DFT results

Task: estimate the GGA-PBEsol result for a sheet of Mo2VS4Se2.
Answer: formation energy -0.86 eV per atom

Q: What does r²SCAN give for Mg2ZrHfS6 (R3) (remark: doubtful: it includes the strain energy of another functional's geometry)?
A: The formation energy is -1.74 eV per atom.